First-principles data

crystal & space group & system & theory & remark & result \\
\hline
Co$_5$Ir$_4$ (1 0 0) surface & I4/mmm & 7.7 Å slab & r2SCAN & - & work function 4.63 eV \\
Ga$_3$In$_3$Sc$_2$N$_8$ & P3m1 & neutral indium monovacancy (site 3 of 3), 48-atom simulation cell & RS-DDH & - & calculated widest gap near the Fermi level 0.827 eV; calculated gap between filled and empty levels 0.827 eV; net spin moment of the cell 3 μB; largest spin moment on one atom 0.741 μB \\
Al$_2$In$_3$As$_3$Sb$_2$ & Imm2 & - & PBEsol & - & lowest optical phonon at the zone centre (negative if imaginary) 37.37 cm⁻¹ \\
AgCaGe$_2$ (1 1 0) surface & Pnma & 9.2 Å slab & r2SCAN & doubtful & density of states within about 0.2 eV of the Fermi level 0.300 states/eV per atom \\
TaVMoC2 & R3m & (11-20) surface, 6.0 Å film & N12 & - & density of states within about 0.2 eV of the Fermi level 0.762 states/eV per atom \\
Cr$_5$MgSe$_8$ & I-4m2 & molybdenum on the chromium site (4-fold site), 1-in-10 replacement & WC & doubtful: it includes the strain energy of another functional's geometry & substitution energy 1.56 eV \\
W$_3$NbSe$_8$ & Imm2 & iron on the tungsten site (site 1 of 2), 1-in-6 replacement & r2SCAN+rVV10 & - & substitution energy 1.27 eV \\
Pt & - & substitutional molybdenum impurity, 1-in-27 replacement & HSE06 & doubtful & substitution energy -1.92 eV \\
CaKSbI$_6$ (11-20) surface & P312 & 15.7 Å slab & HSEsol & - & calculated smallest direct gap 2.977 eV \\
ZnTi$_4$ & I4/mmm & neutral antisite titanium on the zinc sublattice, titanium-rich, 25 atoms/cell & LDA & doubtful: it includes the strain energy of another functional's geometry & formation energy 0.51 eV \\
Al$_2$Ga$_3$In$_3$N$_8$ & Pm & neutral nitrogen monovacancy (site 8 of 8), 32-atom cell, chemical potentials of the pure elements & HSE06 & doubtful: it includes the strain energy of another functional's geometry & formation energy 3.28 eV \\
Al$_2$InAs$_2$Sb (1 0 0) surface & I-4m2 & 8.5 Å slab & r2SCAN & - & electron affinity 3.98 eV \\
ordered Zr$_{0.5}$Ti$_{0.5}$Si$_2$ (1 0 0) surface & Pmma & 3.6 Å slab & PET-OMat-S (machine-learned potential) & - & surface energy 1.54 J/m2 \\
La$_2$LiO$_3$H (0 1 0) surface & Immm & 5.6 Å slab & BLYP+D3 & - & ionization energy 3.22 eV \\
CdCs$_2$GeO$_4$ & I-4 & - & r2SCAN & - & mean electron effective mass 0.38 m_e \\
MoCuO$_4$ (1 1 0) surface & Cmcm & 4.8 Å slab & PBEsol+DMFT & - & largest lasting moment of a d shell in the paramagnet 0.841 μB; largest instantaneous moment of a d shell 0.938 μB \\
Ga$_6$P$_3$As$_2$Sb & Pm & neutral antisite antimony on the arsenic sublattice (site 1 of 2), 24-atom cell, chemical potentials of the pure elements & HSE06 & doubtful: it includes the strain energy of another functional's geometry & formation energy 0.69 eV \\
WNbTa$_2$C$_2$ & P3m1 & - & PBEsol & - & density of states within about 0.2 eV of the Fermi level 0.320 states/eV per atom; shear modulus (Hill average) 148.5 GPa; Young's modulus (Hill average) 377.8 GPa; elastic constant C11 498.8 GPa; elastic constant C12 162.4 GPa; elastic constant C13 164.3 GPa \\
AgPd$_{14}$Mn & P4/mmm & neutral boron interstitial, 32-atom simulation cell & PBEsol & - & density of states within about 0.4 eV of the Fermi level 1.188 states/eV per atom; spin polarisation near the Fermi level 4.72 %; largest spin moment on one atom 3.938 μB \\
K4ZnSb2 & R-3m & (11-20) surface, 5.9 Å film & r2SCAN & - & surface energy 0.23 J/m2 \\
TiSnPtS6 & R3 & - & mTASK & - & mean electron effective mass 1.40 m_e \\
Al$_2$Cu$_2$AuAgMn$_2$ & P-4m2 & - & PBEsol & - & net magnetic moment 0.90 μB/atom \\
PtY$_4$Se$_2$S & P2/m & lanthanum on the yttrium site (next to 2 Pt, 1 S and 3 Se), 1-in-16 replacement & mBEEF & doubtful: it includes the strain energy of another functional's geometry & substitution energy -0.13 eV \\
Mn2Ga5 & P4/mbm & (100) surface, 4.3 Å film & PBEsol+DMFT & - & calculated band gap 0.00 eV \\
Al$_4$Pt$_2$MoTi & Pmm2 & - & r2SCAN & - & volume 15.3 Å³/atom \\
ScCaSe$_2$ (10-10) surface & R-3m & 5.7 Å slab & r2SCAN+SOC & - & density of states within about 0.2 eV of the Fermi level 0.832 states/eV per atom \\
SnPbSSe (11-20) surface & R3m & 6.3 Å slab & r2SCAN+rVV10 & doubtful: the cells may differ in a second way, such as a distortion that only some of them made, so their differences needn't come from the stated change & electron affinity 3.91 eV \\
TiRb$_2$F$_5$ (1 0 0) surface & Immm & 10.0 Å slab & HSE06 & - & electron affinity 0.87 eV \\
Zn$_2$SiGeP$_4$ & I-4 & - & LDA & - & calculated band gap 1.11 eV \\
Ge$_5$Te$_6$ & C2/m & indium on the germanium site (site 2 of 3), 1-in-15 replacement & rVV10 & - & substitution energy -0.52 eV \\
AlFe$_2$LaO$_6$ & Imm2 & - & HSE06 & - & net magnetic moment 1.00 μB/atom \\
ZnCdMgTe$_3$ (0 1 0) surface & Imm2 & 11.2 Å slab & LDA & - & ionization energy 5.53 eV \\